## Mg4La2PtCu in Amm2, (010) facet, 4.3 Å thick film
DFT-r2SCAN results
surface energy per unit area: 0.92 J/m²

## MgNb2Rh3 in P4/mmm, (110) facet, 8.2 Å thick film
DFT-PBEsol results
surface energy per unit area: 2.22 J/m²